First-principles data

| Crystal | Case | Functional | Remark | Areal energy barrier for rigid domain-wall motion by one step [mJ/m²] |
|---|---|---|---|---|
| the 180° domain wall on (110) in tetragonal KNbO3 | at -3% biaxial strain across the polar axis | r2SCAN | not checked against measurements; the path didn't fully converge | 387.5 |
| 180-degree domain wall lying in the (110) plane of tetragonal BaTiO3 | equibiaxial strain of -1% transverse to the polar axis | LDA on r2SCAN+rVV10 geometries | not checked against measurements; may not be converged with the cell's length | 48.0 |